Calculated properties

crystal  symmetry  functional  result
InGa3N4  Pmc21  r²SCAN  B0 180 GPa
LaNbSn2  #38  r²SCAN  E_f -0.54 eV atom⁻¹
AlCa2W  #51  r²SCAN  calculated density 4.14 g cm⁻³; E_compound − E_competing phases 78 meV per atom; crystal binding energy relative to isolated atoms 4.01 eV atom⁻¹; D(EF) 0.80 per eV per atom
Ni2TiS4  Cm  r²SCAN  maximum local moment m_max 1.23 μ_B; μ_0M_s 0.00 T